| Crystal | System | Method | Remark | in-plane lattice constant held at the single-layer value [angstrom] | Layer-layer binding energy per vdW interface [meV/Å²] | Δφ (electrostatic potential in vacuum, above minus below) [mV] | 2D sheet polarization normal to the plane (positive toward the top) [pC/m] |
|---|---|---|---|---|---|---|---|
| a 3-layer stack of WSe2 in AbA BcB CbC stacking | sites lettered from the bottom, anions in capitals | rev-vdW-DF2 | not checked against measurements | 3.299 | 22.72 | -53.4 | -0.473 |
| a 5-layer stack of BN in Ab Ca Ab Ca Ab stacking | sites lettered from the bottom, anions in capitals | optB86b-vdW | not checked against measurements | 2.510 | 25.56 | 0.0 | 0.000 |